DFT results

- K₂LaBiO₄ [P2/m, No. 10]: r2SCAN shifted to the HSE06 gap with spin–orbit coupling refractive index at long wavelengths 2.10, electronic permittivity 4.42, refractive index at 589 nm 2.20, birefringence at long wavelengths 0.163, birefringence at 589 nm 0.188, onset of direct absorption at 1 per μm 2.99 eV
- C₁₅H₁₄N₂O₆ [P1̄, No. 2]: r2SCAN+rVV10 shifted to the HSE06 gap refractive index at long wavelengths 1.76, electronic permittivity 3.10, refractive index at 589 nm 1.81, birefringence at long wavelengths 0.305, birefringence at 589 nm 0.353, Abbe number 19